First-principles data

r2SCAN+rVV10//rev-vdW-DF2 gives H transfer to the surface (SiH₂I₂* → SiHI₂* + H*) on the Si-terminated Mo₃Si(110) slab with a preadsorbed F layer of 14.8 atoms nm⁻² (A = 1.35 nm²) (remark: not checked against measurements; the surface itself rearranges; the layer rearranges into a lower form than its reference; an adsorbed state may be short-lived; it may split as it lands; the layer rearranges into a higher form than its reference, and a lower one may exist; the layer has a lower arrangement that the search missed; may include a further rebuilding of the surface) an energy of reaction with all species adsorbed separately of -0.19 eV.
RPBE//r2SCAN+rVV10 gives the etch step *TaOF + *F → TaOF2(g) (the Ta is an adatom, and takes F from the terrace) on Ta(110) with its terrace covered by 0.8 F per nm² (cell area 1.23 nm²) (remark: not checked against measurements; its electronic state is in doubt) a reaction energy to the adsorbed product in its most stable configuration found of 0.10 eV.
optB88-vdW//rev-vdW-DF2 gives the reaction Al(CH3CH(CH2)CH3)F* → Al(CH3CH(CH2)CH3)* + F* on Al-terminated NiAl(100) (remark: this method puts whole depositions too far uphill) an energy of reaction with all species adsorbed separately of -0.40 eV.
HSE06-D3(BJ)//r2SCAN+rVV10 predicts that the etch step (*Ge)2GeF2 + H(g) → (*Ge)GeHF2 + *Ge• (H• breaking the Ge-Ge back bond; once the site has reacted with 1 F2) on Ge(111) with a single fluorine atom chemisorbed on each first-layer germanium atom (in-plane cell area of 1.25 nm²) (remark: not checked against measurements; an adsorbed atom starts beneath the surface) has an E_rxn (product minus isolated reactants) of -1.33 eV and a reaction energy ΔE at the best site identified (product minus isolated reactants) of -1.48 eV.
optB88-vdW//rev-vdW-DF2 predicts that the reaction acac* → CH3C(CH)O* + CH3CO* on Al/Cu-terminated η2-CuAl(001) (axes b < c < a) (acac: acetylacetonate) (remark: not checked against measurements) has an energy of reaction with all species adsorbed separately of -0.09 eV.
PBE0-D3(BJ) on r2SCAN+rVV10 geometries gives the reaction Hf-O + HF → Hf-F + H-O of one molecule with one Hf-O bond in La₂Hf₂O₇ with an amorphous structure (one site chosen for a low-lying TS, bond length 2.03 Å, attacked Hf neighbors: 6 O, leaving O neighbors: 1 Hf + 3 La, angles to the bond: 87°, 95°, 96°) (remark: the same calculation in r2SCAN+rVV10 missed its lab check on reaction energies; a learned potential made the glass; other bonds change too; the search is unsure in glasses with a metal; the molecule falls apart with no barrier; the attacked bond doesn't fully break; the energy may include a settling of the glass) a ΔEr with respect to the isolated gas molecule and the empty glass host (exothermic if < 0) of -1.36 eV.
rev-vdW-DF2 predicts that SiH₃Cl* → SiH₂Cl* + H* on the Sc/Si-terminated ScSi(010) surface (lattice constants c < a < b) (remark: not checked against measurements) has an energy of reaction with all species adsorbed separately of -0.59 eV.
r2SCAN+rVV10//rev-vdW-DF2 gives the reaction SiH₃CH₃* → SiH₂CH₃* + H* on Si-terminated tetragonal MoSi₂(112) precovered with 2.4 (CH₃)₃CN per nm² (A = 1.65 nm²) (remark: not checked against measurements) an energy of reaction with all species adsorbed separately of -0.81 eV.
r2SCAN on r2SCAN+rVV10 geometries predicts that the reaction As-As + H2 → As-H + H-As of one molecule with one As-As bond in As₂Se₃ with an amorphous structure (at one 2.54 Å bond picked for a low product, with the attacked As bonded to 2 Se and 1 As, and the leaving As to 2 Se and 1 As at angles of 84° and 114° to the bond) (remark: the same calculation in r2SCAN+rVV10 missed its lab check on reaction energies; a learned potential made the glass) has a ΔEr with respect to the isolated gas molecule and the empty glass host (exothermic if < 0) of 0.21 eV.
optB88-vdW//rev-vdW-DF2 predicts that the reaction HfCp2Cl2* + H* → HfCpCl2* + CpH* on Hf/N-terminated HfN(100) (remark: this method puts whole depositions too far uphill) has an energy of reaction with all species adsorbed separately of -0.91 eV.
optB88-vdW//rev-vdW-DF2 gives the reaction H2* → 2 H* on Ru(10-15) precovered with 1.2 cymene per nm² (1.69 nm² cell, cymene: p-cymene) (remark: not checked against measurements; an adsorbed state may be short-lived; it may split as it lands) an energy of reaction with all species adsorbed separately of -1.06 eV.
rev-vdW-DF2 predicts that conversion of the ring species cyclo[CH₂CHCHCH₂CHCHCHCH]* to cyclo[CH₂CHCHCHCHCHCHCH]* with release of H* onto Rh(100) (remark: not checked against measurements) has an energy of reaction with all species adsorbed separately of -0.48 eV.
HSE06-D3(BJ)//r2SCAN+rVV10 gives the etch step (*Si)SiF3 + *Ge-F → *Si + *Ge + SiF4(g) (SiF4 leaving, with a neighbour's F; once the site has reacted with 2 F2) on Si0.5Ge0.5(100)-(2×1), with one F on each dimer atom (at a site where one Si atom starts bonded to F at 1.56, F at 1.59, F at 1.60, Si at 2.34 Å, 1.22 nm² cell) (remark: not checked against measurements; one random arrangement of the alloy; the atom is taken from another neighbour than the equation's) a reaction energy (to separated products), optimal site found of 0.01 eV.
rev-vdW-DF2 on r2SCAN+rVV10 geometries gives the reaction Zn-O + NH3 → Zn-NH2 + H-O of one molecule with one Zn-O bond in amorphous InGaZnO4 (at one 1.97 Å bond picked as typical, with the attacked Zn bonded to 5 O, and the leaving O to 1 Ga, 1 Zn and 1 In at angles of 99° and 126° to the bond) (remark: the same calculation in r2SCAN+rVV10 missed its lab check on reaction energies; a learned potential made the glass; other bonds change too; the search is unsure in glasses with a metal; the attacked bond doesn't fully break) a ΔEr with respect to the isolated gas molecule and the empty glass host (exothermic if < 0) of 1.75 eV.
rev-vdW-DF2 predicts that the reaction AlH(CH3)2* → AlH(CH3)* + CH3* on Al/Sc-terminated Al3Sc(111) precovered with 2.5 (MeCp) per nm² (A = 2.03 nm²) (remark: this method puts whole depositions too far uphill; the surface itself rearranges; the layer rearranges into a higher form than its reference, and a lower one may exist; may include a further rebuilding of the surface) has an energy of reaction with all species adsorbed separately of -0.13 eV.
r2SCAN+rVV10//rev-vdW-DF2 gives the reaction Zr(MeCp)2* + H* → Zr(MeCp)* + MeCpH* on Si-terminated ZrSi2(021) (axes c < a < b) (MeCpH: 1-methylcyclopentadiene) (remark: this method puts whole depositions too far uphill) an energy of reaction with all species adsorbed separately of -0.21 eV.